Simulation summary

r²SCAN run on Tl₂SnF₆ (P3̄m1, #164) finished: effective mass of electrons in the (001) plane = 0.58 m_e, me* along c = 0.69 m_e
r2SCAN+U+rVV10 run on Rb₃CdMn₂Cl₉ (P3̄m1, #164) finished: effective mass of electrons in the (001) plane = 0.37 m_e, me* along c = 0.42 m_e
r²SCAN run on K2TlPu3O12 (R-3m) finished: effective mass of electrons in the (001) plane = 1.6 m_e
r2SCAN+rVV10 run on Cs₂CdCrS₄ (Fddd, #70) finished: electron effective mass along the b axis = 1.5 m_e, effective mass of electrons along the crystallographic a axis = 5.3 m_e, me* along c = 19 m_e
r2SCAN+U+rVV10 run on GaVBr4 (C2/m) finished: electron effective mass along the b axis = 0.96 m_e, effective mass of electrons along the crystallographic a axis = 1.6 m_e
r²SCAN run on ScVO₂(SeO₃)₂ (P2₁/c, #14) finished: electron effective mass along the b axis = 11 m_e, conduction-band effective mass at 9° from [101] = 19 m_e
r²SCAN run on Ag₅Bi₂F₁₂ (C2/m, #12) finished: conduction-band effective mass at 4° from [101̄] = 4.2 m_e, electron effective mass along the b axis = 6.5 m_e, conduction-band effective mass at 4° from [101] = 29 m_e
r²SCAN run on Na3Y2NpS6 (C2/m) finished: electron effective mass along the b axis = 0.56 m_e, me* (9° from [100]) = 0.60 m_e, electron effective mass at 9° from the normal to the ab plane = 0.81 m_e